Calculated properties

We ran B3LYP on the magnesium zinc oxide Mg4ZnO5 in Immm (at p = 8 GPa) and found that its theoretical lowest direct bandgap is 6.277 eV.
We ran DFT (r2SCAN) on anticotunnite lithium oxide (+1% axial strain along [010] at fixed cross-section) and found that its theoretical lowest direct bandgap is 6.457 eV.
We ran DFT (r2SCAN) on the indium gallium aluminum antimonide In2GaAl3Sb6 in P31m and found that its theoretical lowest direct bandgap is 0.789 eV.
We ran hybrid DFT (HSE06) on the cesium thallium vanadium selenide Cs2TlVSe4 in I-42m (under uniaxial strain of -1.5% in the [110] direction) and found that its theoretical lowest direct bandgap is 2.579 eV.
When GaAl3P2Sb2 in P-4m2 is calculated with DSH, the theoretical lowest direct bandgap is 1.584 eV.
We ran GW (G0W0@PBEsol) on ScInSb2S6 in R3m (+1.5% isotropic strain within the (0001) plane) and found that its theoretical lowest direct bandgap is 1.111 eV.
When the sodium indium selenide NaInSe2 in R3m is calculated with r²SCAN0, the theoretical lowest direct bandgap is 2.931 eV.
When Ga5P2As2Sb in Imm2 is calculated with r²SCAN+D4, the theoretical lowest direct bandgap is 0.783 eV.
When zirconium disulfide (ZrS2) in R-3m (+0.5% isotropic strain within the (0001) plane) is calculated with HSE06+D3(BJ), the theoretical lowest direct bandgap is 2.144 eV, the E(ε) − E(0) is 0.575 meV atom⁻¹ and the average of the two in-plane principal stresses (tension taken as positive) is 0.852 GPa.
We ran MN15 on NaAgYInI6 in R3 (-2% isotropic strain within the (0001) plane) and found that its theoretical lowest direct bandgap is 4.780 eV.
When SrGaPO in P3m1 is calculated with GW (G0W0@r²SCAN), the theoretical lowest direct bandgap is 3.327 eV.
When the zirconium platinum germanide ZrPtGe in F-43m (-4.5% isotropic strain within the (001) plane) is calculated with DFT (r2SCAN), the theoretical lowest direct bandgap is 1.775 eV.